{"formula": "LaYNi2C4", "sg": "Amm2", "xc": "DFT (r2SCAN)", "ρ [g/cm³]": 6.29, "energy above the convex hull of competing phases [meV per atom]": -8, "cohesive energy of the solid [eV per atom]": 6.37, "total density of states (TDOS) at EF [per eV per atom]": 0.27}
{"formula": "Ca2FeNbO6", "sg": "P21/c, no. 14", "xc": "r²SCAN+U", "ρ [g/cm³]": 4.59, "energy above the convex hull of competing phases [meV per atom]": 22}
{"formula": "MnSbOF5", "sg": "P1, no. 1", "xc": "r²SCAN+U", "ρ [g/cm³]": 4.24}
{"formula": "Tc2OsC", "sg": "P-6m2", "xc": "DFT-PBE", "ρ [g/cm³]": 13.64, "energy above the convex hull of competing phases [meV per atom]": 16, "cohesive energy of the solid [eV per atom]": 7.56, "total density of states (TDOS) at EF [per eV per atom]": 0.49}
{"formula": "Ca2TiReO6", "sg": "C2/m, no. 12", "xc": "DFT (r2SCAN)", "ρ [g/cm³]": 5.91, "cohesive energy of the solid [eV per atom]": 6.21}
{"formula": "LaSeI", "sg": "Pmmn, no. 59", "xc": "DFT-PBE", "ρ [g/cm³]": 4.10, "cohesive energy of the solid [eV per atom]": 4.54}
{"formula": "TlSbTeSe", "sg": "Pm, no. 6", "xc": "r²SCAN+rVV10", "ρ [g/cm³]": 7.04, "energy above the convex hull of competing phases [meV per atom]": 13, "cohesive energy of the solid [eV per atom]": 2.89}
{"formula": "NaLiMo2S4", "sg": "P-1", "xc": "DFT (r2SCAN)", "ρ [g/cm³]": 4.39, "energy above the convex hull of competing phases [meV per atom]": 32, "cohesive energy of the solid [eV per atom]": 4.29}
{"formula": "Na3Ba2V2Se8", "sg": "P-4", "xc": "DFT (r2SCAN)", "ρ [g/cm³]": 3.97, "energy above the convex hull of competing phases [meV per atom]": 62, "cohesive energy of the solid [eV per atom]": 3.79}
{"formula": "BaTaNbO6", "sg": "P-6c2, no. 188", "xc": "DFT (r2SCAN)", "ρ [g/cm³]": 5.99, "energy above the convex hull of competing phases [meV per atom]": 15, "cohesive energy of the solid [eV per atom]": 6.91}
{"formula": "LiZnGaP2", "sg": "P-4m2, no. 115", "xc": "r²SCAN+rVV10", "ρ [g/cm³]": 3.94, "energy above the convex hull of competing phases [meV per atom]": 79, "cohesive energy of the solid [eV per atom]": 3.20}
{"formula": "K2Pd3S4", "sg": "Fmmm, no. 69", "xc": "DFT (r2SCAN)", "ρ [g/cm³]": 4.11, "energy above the convex hull of competing phases [meV per atom]": -31, "cohesive energy of the solid [eV per atom]": 3.71}
{"formula": "LuY4Ag2Au3", "sg": "R-3m, no. 166", "xc": "DFT (r2SCAN)", "ρ [g/cm³]": 9.66, "energy above the convex hull of competing phases [meV per atom]": 15, "cohesive energy of the solid [eV per atom]": 4.37, "total density of states (TDOS) at EF [per eV per atom]": 0.52}
{"formula": "rhombohedral LaFeO3", "xc": "DFT (r2SCAN)", "ρ [g/cm³]": 6.67, "energy above the convex hull of competing phases [meV per atom]": 6, "cohesive energy of the solid [eV per atom]": 6.21, "experimental value": "LaFeO3 (orthorhombic, Pnma): density = 6.63 g/cm³"}
{"formula": "Li2PtH2", "sg": "Immm, no. 71", "xc": "DFT (r2SCAN)", "ρ [g/cm³]": 7.12, "energy above the convex hull of competing phases [meV per atom]": -27, "cohesive energy of the solid [eV per atom]": 3.25, "total density of states (TDOS) at EF [per eV per atom]": 0.07}
{"formula": "CoSc4Cl5", "sg": "C2/m, no. 12", "xc": "DFT (r2SCAN)", "ρ [g/cm³]": 3.12, "energy above the convex hull of competing phases [meV per atom]": 20, "cohesive energy of the solid [eV per atom]": 4.48}